DFT-LDA predicts that a neutral vacant germanium site (site 1 of 4) in ordered Ge0.8Si0.2 in C2/m (simulation box of 30 atoms) (remark: doubtful) has a total spin magnetic moment of the cell of 0.000 Bohr magnetons.